{"formula": "wurtzite ZnO", "sg": "P63mc", "case": "point defect Ru_Zn, charge 0, spin 2, about Cs symmetry, nucleus: Zn with 4 O at 1.96 to 1.98 Å, 3.13 Å from the atom with the most spin, mean of 2 alike", "xc": "PBEsol on HSE06 geometries", "C_Q(⁶⁷Zn) [MHz]": 7.28, "Voronoi spin population of the atom [electrons]": 0.010}